Simulation summary

[MACE-MPA-0 (machine-learned potential)] MoAs (I41md), on the lattice of NbAs: elastic stiffness constant C44 = 59.79 GPa